Calculated properties

r2SCAN+rVV10//rev-vdW-DF2 predicts that the surface reaction HF(ads) → F(ads) + H(ads) on Al-terminated Al3Ta(110) (remark: not checked against measurements) has an energy of reaction with all species adsorbed separately of -1.38 eV.
optB88-vdW//r2SCAN+rVV10 gives the reaction MoO2Cl2 → MoOCl2* + O* on Ru(0001) with a (2×2) overlayer of 0.25 ML O in hcp hollow sites (1.01 nm² cell) (remark: not checked against measurements) an energy of the adsorbed products relative to the separated reactants of -1.56 eV.
r2SCAN+rVV10//rev-vdW-DF2 predicts that the reaction Ta(CH3)3Cl2* → Ta(CH2)(CH3)2Cl2* + H* on N-terminated ε-TaN(10-11) (remark: this method puts whole depositions too far uphill) has an energy of reaction with all species adsorbed separately of -1.35 eV.
rev-vdW-DF2 gives the reaction Mo(CH3NCH2)(N(CH3)2)3* → Mo(N(CH3)2)3* + CH3NCH2* on Si-terminated tetragonal MoSi2(112) (remark: this method puts whole depositions too far uphill) an energy of reaction with all species adsorbed separately of -1.80 eV.
HSE06-D3(BJ)//r2SCAN+rVV10 predicts that the reaction C2H3O2* + H2O → AcOH + OH* at a full inhibitor layer of acetic acid (bound by AcOH + OH* → C2H3O2* + H2O; 5.6 per nm²) on Cu2O(100) with 5.6 bridging OH per nm² (a model of copper's native oxide) (1.43 nm² cell) (remark: r2SCAN+rVV10 missed its lab check on layers' densities and losses; the reference surface relaxed to a lower form) has an energy of the adsorbed products relative to the separated reactants of -0.57 eV, an overall reaction energy, separated reactants to separated products of 0.16 eV and a reaction energy for desorption of the gaseous product of 0.73 eV.
optB88-vdW//rev-vdW-DF2 predicts that the dissociation of adsorbed MoOF4 into adsorbed MoOF3 and F on Mo(111) (remark: this method puts whole depositions too far uphill) has an energy of reaction with all species adsorbed separately of -1.12 eV.
optB88-vdW//rev-vdW-DF2 predicts that the CH3CH(CH3)NC(CH3)NC(CH3)2O* fragmentation step giving CH3CH(CH3)NC(CH3)N* + CH3C(CH3)O* on an Cu(111) slab (remark: not checked against measurements) has an energy of reaction with all species adsorbed separately of 0.31 eV.
rev-vdW-DF2 predicts that the dissociation step *CH3OH → *CH3 + *OH on the Al-terminated (001) facet of theta-phase CuAl2 (remark: not checked against measurements) has an energy of reaction with all species adsorbed separately of -1.68 eV.
optB88-vdW//rev-vdW-DF2 gives H atom transfer from adsorbed CH3N(CH3)CH2CHN(CH3)CH3 to the Si-terminated NiSi2(111) surface, leaving CH3N(CH3)CH2CHN(CH2)CH3* (remark: not checked against measurements) an energy of reaction with all species adsorbed separately of 0.17 eV.
r2SCAN+rVV10 predicts that the reaction Si-O + NH3 → Si-NH2 + H-O of one molecule with one Si-O bond in Al2SiO5 (amorphous) (at one 1.61 Å bond picked for a low transition state, with the attacked Si bonded to 4 O, and the leaving O to 1 Si and 1 Al at an angle of 122° to the bond) (remark: this method missed its lab check on reaction energies; a learned potential made the glass; other bonds change too; the search is unsure in glasses with a metal; the attacked bond doesn't fully break) has an energy change on reaction, starting from the free gas and the gas-free glass (negative when favoured) of 0.31 eV.
optB88-vdW//rev-vdW-DF2 predicts that the reaction Mo(N(CH3)2)2* → Mo(CH3NCH2)(N(CH3)2)* + H* on Mo/N-terminated β-Mo2N(001) (remark: this method puts whole depositions too far uphill) has an energy of reaction with all species adsorbed separately of -0.18 eV.
optB88-vdW//rev-vdW-DF2 predicts that AlH(acac)(ads) → AlH(ads) + acac(ads) on Ni(111) (acac: acetylacetonate) (remark: this method puts whole depositions too far uphill) has an energy of reaction with all species adsorbed separately of 1.53 eV.